K<sub>2</sub>Si<sub>4</sub>O<sub>9</sub> wadeite, temperature: 300, bands: hse06, carriers: holes, doping: 19 / strained cells' levels (r²SCAN, without spin-orbit coupling) / deformation potential constant for holes: 1.7 eV
ordered GeAs<sub>0.5</sub>P<sub>1.5</sub> (space group #62), temperature: 300, bands: hse06, carriers: holes, doping: 19 / strained cells' levels (r²SCAN, without spin-orbit coupling) / deformation potential constant for holes: 2.4 eV
ZnBe<sub>4</sub>S<sub>5</sub> (space group #44), temperature: 300, bands: hse06, carriers: holes, doping: 19 / strained cells' levels (r²SCAN, without spin-orbit coupling) / deformation potential constant for holes: 3.2 eV
KNbS2 (space group P63/mmc), temperature: 300, bands: hse06, carriers: holes, doping: 19 / strained cells' levels (r²SCAN, without spin-orbit coupling) / deformation potential constant for holes: 2.5 eV
AgHoTe<sub>2</sub> (space group #113) / DFT (r2SCAN) / deformation potential constant for holes: 1.8 eV / μ<sub>h</sub> (AMSET, 300 K, second-best axis): 85 cm² V⁻¹ s⁻¹
wurtsalt ZnZrN<sub>2</sub>, temperature: 300, carriers: holes, doping: 19 / DFT (r2SCAN) / deformation potential constant for holes: 1.1 eV / ε<sub>inf</sub> specified in the AMSET settings: 7.9 / low-frequency dielectric constant used as input to AMSET: 36.6 / effective phonon energy for polar optical scattering: 75 meV / longitudinal elastic stiffness given to AMSET: 311 GPa
CaO (space group P63/mmc), temperature: 300, bands: hse06, carriers: holes, doping: 19 / strained cells' levels (r²SCAN, without spin-orbit coupling) / deformation potential constant for holes: 2.9 eV
LaSeF (space group #194), temperature: 300, carriers: holes, doping: 19 / DFT (r2SCAN) / deformation potential constant for holes: 2.7 eV / ε<sub>inf</sub> specified in the AMSET settings: 5.8 / low-frequency dielectric constant used as input to AMSET: 18.7 / effective phonon energy for polar optical scattering: 31 meV / longitudinal elastic stiffness given to AMSET: 146 GPa